Computed values

Compound & Case & Method & Remark & Result \\
\hline
C2H6 adsorbed on Al-terminated NiAl(100) & - & optB88-vdW//rev-vdW-DF2 & the same calculation in rev-vdW-DF2 missed its lab check & adsorption energy ΔE_ads (exothermic negative) -0.23 eV; ΔE_f [CH4(g)/H2(g) reference] 0.49 eV \\
RhCl(CO)2 adsorbed on Rh(211) precovered with 7.5 CO per nm² & 1.07 nm² cell & RPBE//rev-vdW-DF2 & the same calculation in rev-vdW-DF2 missed its lab check on clean surfaces & adsorption energy ΔE_ads (exothermic negative) -0.84 eV \\
GaMe3 adsorbed on hydroxylated monoclinic ZrO2(-111), with 2.3 terminal OH, 2.3 bridging OH and 2.3 H2O per nm² & coverage 0.75 per nm², intact & RPBE-D3//r2SCAN+rVV10 & not checked against measurements; a bond of the surface opens & adsorbate binding energy E_b (more negative = stronger binding) -0.81 eV \\
Al(CH3)2I* on Al-terminated D0₂₃ (tI16) ZrAl3(110) & - & r2SCAN+rVV10//rev-vdW-DF2 & the same calculation in rev-vdW-DF2 missed its lab check; some starts fell apart, so it may be short-lived & adsorption energy ΔE_ads (exothermic negative) -1.61 eV; formation energy referenced to solid Al and gas-phase CH4, HI and H2 -1.27 eV \\
H2 adsorbed on the mixed aluminum/cobalt-terminated (110) face of CoAl already covered with 3.3 iodine atoms per square nanometer & supercell area of 0.91 nm² & RPBE//rev-vdW-DF2 & the same calculation in rev-vdW-DF2 missed its lab check on clean surfaces; an adsorbed state may be short-lived; only a state on top of the layer, and a chemisorbed one may have been missed; it may split as it lands & adsorption energy ΔE_ads (exothermic negative) 0.01 eV \\
Mo(C6H6)2 on Si-terminated hexagonal MoSi2(10-11) & - & RPBE//rev-vdW-DF2 & the same calculation in rev-vdW-DF2 missed its lab check & adsorption energy ΔE_ads (exothermic negative) -0.21 eV \\
N2 adsorbed on the hydroxylated (0001) surface of wurtzite ZnO with 5.6 bridging OH per nm² & adsorbed as the whole molecule, 0.92 per square nanometre & HSE06-D3//r2SCAN+rVV10 & not checked against measurements; the slab has an unscreened polarization field & adsorbate binding energy E_b (more negative = stronger binding) -0.16 eV \\
CH3CH(CH3)OH adsorbed on Ru(0001) precovered with 1.9 chd per nm² & 1.59 nm² cell, chd: 1,3-cyclohexadiene & r2SCAN+rVV10//rev-vdW-DF2 & the same calculation in rev-vdW-DF2 missed its lab check on clean surfaces & adsorption energy ΔE_ads (exothermic negative) -0.76 eV \\
GaMe3 adsorbed on bare tetragonal SrTiO3(001), TiO2-ended & adsorbed as the whole molecule, 0.83 per square nanometre & r2SCAN+rVV10 & not checked against measurements; the real surface's reconstruction is left out & adsorbate binding energy E_b (more negative = stronger binding) -1.56 eV \\
SiH3(NMe2) adsorbed on bare Ge(111), with adatoms and rest atoms (2×2) & coverage 0.60 per nm², intact & ωB97M-V//r2SCAN+rVV10 & the same calculation in r2SCAN+rVV10 missed its lab check & adsorbate binding energy E_b (more negative = stronger binding) -0.81 eV \\
CO adsorbed on β-Si3N4(0001) with 6.0 Si-H and 6.0 NH per nm² & coverage 0.67 per nm², intact & RPBE-D3//r2SCAN+rVV10 & not checked against measurements & adsorbate binding energy E_b (more negative = stronger binding) -0.17 eV \\
Mo(CH2CHCH2)Cp(CO)2 adsorbed on Mo(111) & - & r2SCAN+rVV10//rev-vdW-DF2 & the same calculation in rev-vdW-DF2 missed its lab check; some starts fell apart, so it may be short-lived & adsorption energy ΔE_ads (exothermic negative) -5.50 eV; formation energy referenced to solid Mo and gas-phase CH4, H2O and H2 8.60 eV \\
Al(N(CH3)2)2(dmap) adsorbed on Al/Cu-terminated η2-CuAl(001) (axes b < c < a) & dmap: 1-dimethylamino-2-propoxide & optB88-vdW//rev-vdW-DF2 & the same calculation in rev-vdW-DF2 missed its lab check & adsorption energy ΔE_ads (exothermic negative) -3.44 eV; formation energy referenced to solid Al and gas-phase CH4, H2O, NH3 and H2 2.45 eV \\
HNMe2 adsorbed on bare anatase TiO2(001) & adsorbed as the whole molecule, 0.78 per square nanometre & RPBE-D3//r2SCAN+rVV10 & the real surface's reconstruction is left out; the surface is metastable, as it has a lower form; a bond of the surface opens & adsorbate binding energy E_b (more negative = stronger binding) -1.93 eV \\
CF2 adsorbed on AlN(0001), with three F for every four top Al atoms & coverage 1.00 per nm², intact & rev-vdW-DF2//r2SCAN+rVV10 & not checked against measurements; the slab has an unscreened polarization field; at best metastable, as a reacted form is lower in r2SCAN+rVV10; a bond of the surface opens & adsorbate binding energy E_b (more negative = stronger binding) -1.45 eV \\
IrH(CO)4 adsorbed on Ir(111) precovered with 5.8 NH per nm² & 1.03 nm² cell & rev-vdW-DF2 & this method missed its lab check on clean surfaces; the layer rearranges into a higher form than its reference, and a lower one may exist; an adsorbed state may be short-lived & adsorption energy ΔE_ads (exothermic negative) -2.71 eV \\
HI adsorbed on Si-terminated MnP-structured RhSi(011) (b < a < c) precovered with 8.8 I nm⁻² & supercell area of 1.58 nm² & rev-vdW-DF2 & this method missed its lab check on clean surfaces & adsorption energy ΔE_ads (exothermic negative) -0.32 eV \\
InMe3 adsorbed on GaAs(100)-(2×2), ending in As-S pairs & coverage 0.78 per nm², intact & rev-vdW-DF2//r2SCAN+rVV10 & not checked against measurements; at best metastable, as a reacted form is lower in r2SCAN+rVV10 & adsorbate binding energy E_b (more negative = stronger binding) -0.79 eV \\
Ta(NtBu)(NEt2)3 adsorbed on Si(111), with one Cl on each top Si atom & adsorbed as the whole molecule, 0.65 per square nanometre & HSE06-D3//r2SCAN+rVV10 & not checked against measurements; the gap nearly closes, so it's sensitive to the cell and method & adsorbate binding energy E_b (more negative = stronger binding) -0.87 eV \\
SiBr3Cl–ScSi(010) adsorption system (scandium/silicon surface termination, Miller indices in the c < a < b setting) & - & RPBE//rev-vdW-DF2 & the same calculation in rev-vdW-DF2 missed its lab check & adsorption energy ΔE_ads (exothermic negative) -2.00 eV; E_form using HCl, SiH4, HBr and H2 gases as references -4.65 eV \\
acetylacetone (enol) adsorbed on hydroxylated α-Al2O3(1-102), with 4.1 terminal OH and 4.1 bridging OH per nm² & adsorbed as the whole molecule, 0.82 per square nanometre & RPBE-D3//r2SCAN+rVV10 & not checked against measurements; at best metastable, as a reacted form is lower in r2SCAN+rVV10 & adsorbate binding energy E_b (more negative = stronger binding) -1.46 eV \\
EtSH adsorbed on diamond(111), with one H on each top C atom & adsorbed as the whole molecule, 1.14 per square nanometre & ωB97M-V//r2SCAN+rVV10 & not checked against measurements & adsorbate binding energy E_b (more negative = stronger binding) -0.36 eV \\
SiCl4 on Mo3Si(110) with Si termination and an Br precoverage of 7.4 per nm² & supercell area of 1.35 nm² & rev-vdW-DF2 & this method missed its lab check on clean surfaces & adsorption energy ΔE_ads (exothermic negative) -0.34 eV; E_ads − E_ads(clean surface), positive if weaker 0.10 eV \\